r²SCAN predicts that BaTiFeAs2 [Cmme] has a calculated band gap E_g of 0.00 eV.

As measured, Hg5In2Te8 (F-43m) has a band gap of 0.7 eV (298 K). HSE gives Hg5In2Te8 [I-4m2] a calculated band gap E_g of 0.81 eV.